Simulation summary

DFT-HSE06 predicts that the B-H pair (B(Si)–Hᵢ) in beta-silicon nitride [P6₃/m] (most stable geometry for each charge state) (remark: the pair may not be bound; not checked against measurements) has a thermodynamic transition level ε(0/-2) relative to the valence band maximum at a hydrostatic volumetric strain of -1.5% of 4.117 eV, a thermodynamic transition level ε(0/-2) relative to the valence band maximum at a hydrostatic volumetric strain of +1.5% of 4.090 eV, a Fermi level above E_V at which the stable charge state changes between 0 and -2, for the lowest-energy defect orientation at -1% strain under uniaxial stress along [100] of 4.120 eV and a Fermi level above E_V at which the stable charge state changes between 0 and -2, for the lowest-energy defect orientation at +1% strain under uniaxial stress along [100] of 4.093 eV.

DFT-HSE06 predicts that the O-vacancy pair (O(N)–V(Si)) in disilicon dinitride oxide [Cmc2₁] (most stable geometry for each charge state) (remark: the supercell may bias an open shell's anisotropy; not checked against measurements) has a thermodynamic transition level ε(+1/0) relative to the valence band maximum at a hydrostatic volumetric strain of -1.5% of 1.323 eV, a thermodynamic transition level ε(+1/0) relative to the valence band maximum at a hydrostatic volumetric strain of +1.5% of 1.344 eV, a (+1/0) charge transition level above the VBM at -2% biaxial strain in the (001) plane of 1.810 eV, a (+1/0) charge transition level above the VBM at +2% biaxial strain in the (001) plane of 0.871 eV, a CTL (+1/0) referenced to the valence band edge at -1% strain, uniaxial loading along [100] of 1.388 eV and a CTL (+1/0) referenced to the valence band edge at +1% strain, uniaxial loading along [100] of 1.262 eV.